Computed values

[r²SCAN on HSE06 geometries] zinc monoxide, substitutional Ni on the Zn site, charge +1, spin 3/2, about C3v symmetry, nucleus: Zn with 4 O at 1.95 to 2.04 Å, 3.22 Å from the atom with the most spin, mean of 3 alike (remark: the isotropic part lacks core polarization): isotropic ⁶⁷Zn hyperfine coupling a = -1.17 MHz, axial ⁶⁷Zn hyperfine coupling b (A∥ = a + 2b) = 0.26 MHz
[r²SCAN on HSE06 geometries] indium gallium zinc oxide (space group P2/m), vacancy–Hf defect pair (V(Ga)–Hf(In)), Ga and Zn ordered in rows, charge -1, spin 1/2, on the In site with 6 O at a mean 2.19 Å, about C1 symmetry, nucleus: Zn with 4 O at 1.95 to 2.00 Å, 1.96 Å from the atom with the most spin, the lower in isotropic coupling's size of 2 such (remark: the isotropic part lacks core polarization): isotropic ⁶⁷Zn hyperfine coupling a = -19.2 MHz, axial ⁶⁷Zn hyperfine coupling b (A∥ = a + 2b) = -2.66 MHz